Simulation summary

Hg3MgS6Zn2 (P3m1), ε = -2.25% along [0001], all other strain components zero by GGA-PBE -> mean distance to the nearest neighbour 2.431 Å, shortest distance from Zn to its first shell of neighbours 2.326 Å, longest distance from Zn to its first shell of neighbours 2.433 Å
V2IrNiSi2 (R3m), on the lattice of V2CoNiSi2 by GGA-PBEsol -> mean distance to the nearest neighbour 2.283 Å, mean distance from the Ir site to its 8 nearest neighbours 2.378 Å
LiS2Sb (C2/c) by r²SCAN (remark: doubtful) -> mean distance to the nearest neighbour 2.529 Å
Fe5MnNi6 (P4/mmm), ε_biax = -3% in the (001) plane, all other strains zero by GGA-PBEsol -> mean distance to the nearest neighbour 2.385 Å, shortest distance from Mn to its first shell of neighbours 2.385 Å, longest distance from Mn to its first shell of neighbours 2.428 Å
InSe, 2D form, in-plane uniaxial ε = +1.6%, ⊥ shortest lattice translation, other dimensions kept constant by GGA-PBE -> mean distance to the nearest neighbour 2.689 Å, height between the outermost atoms 5.341 Å, shortest distance from Se to its first shell of neighbours 2.689 Å, longest distance from Se to its first shell of neighbours 2.697 Å
HfPt3Se8, 2D form, biaxial in-plane strain ε = +0.8% by GGA-PBEsol -> mean distance to the nearest neighbour 2.522 Å, height between the outermost atoms 3.154 Å, shortest distance from Hf to its first shell of neighbours 2.662 Å, longest distance from Hf to its first shell of neighbours 2.669 Å
B2 CoAl (Pm-3m), +2% biaxial strain in the (001) plane, other dimensions held by GGA-PBE -> mean distance to the nearest neighbour 2.502 Å, shortest distance from Co to its first shell of neighbours 2.502 Å, longest distance from Co to its first shell of neighbours 2.502 Å
AgF6InRb2 (Fm-3m), constrained to the Cs2AgInF6 lattice by GGA-PBEsol -> mean distance to the nearest neighbour 2.346 Å, mean distance from the Rb site to its 12 nearest neighbours 3.190 Å
EuGeSb2 (P3m1), on the lattice of EuSiSb2 by GGA-PBEsol -> mean distance to the nearest neighbour 2.734 Å, mean distance from the Ge site to its 4 nearest neighbours 2.618 Å
KLiNb2O6 (C2), ε_biax = +2.4% in the (001) plane, all other strains zero by r²SCAN -> mean distance to the nearest neighbour 2.018 Å, shortest distance from Nb to its first shell of neighbours 1.920 Å, longest distance from Nb to its first shell of neighbours 2.152 Å
AgCuNa2O4 (Amm2), ε_biax = +1.5% in the (100) plane, all other strains zero by GGA-PBE -> mean distance to the nearest neighbour 2.022 Å, shortest distance from Na to its first shell of neighbours 2.387 Å, longest distance from Na to its first shell of neighbours 2.642 Å
Ba2LaCu3O7 (Pmmm), +3% uniaxial strain along [001], other dimensions held by GGA-PBEsol -> mean distance to the nearest neighbour 2.102 Å, shortest distance from La to its first shell of neighbours 2.504 Å, longest distance from La to its first shell of neighbours 2.512 Å
BaHfO6SrTi (Cm), ε = +2% along [001], all other strain components zero by r²SCAN -> mean distance to the nearest neighbour 2.164 Å, shortest distance from Ba to its first shell of neighbours 2.846 Å, longest distance from Ba to its first shell of neighbours 2.976 Å
HfMoS6Ti, 2D form, constrained to the HfSnMoS6 lattice by GGA-PBEsol -> mean distance to the nearest neighbour 2.474 Å, height between the outermost atoms 2.751 Å, mean distance from the Ti site to its 6 nearest neighbours 2.465 Å
Mo2NiW (Cmm2), ε = +1.6% along [100], all other strain components zero by GGA-PBEsol -> mean distance to the nearest neighbour 2.572 Å, shortest distance from Ni to its first shell of neighbours 2.536 Å, longest distance from Ni to its first shell of neighbours 3.270 Å
Al6AsSb5 (P3m1), constrained to the Ga6AsSb5 lattice by DFT-LDA -> mean distance to the nearest neighbour 2.573 Å, mean distance from the Al site to its 4 nearest neighbours 2.595 Å